Simulation summary

When Mo10TiTa in C2/m, #12 is calculated with LDA (remark: doubtful: it includes the strain energy of another functional's geometry), the energy of mixing from TiMo5 and TaMo5 in the Cmmm structure is -1.618 meV/atom.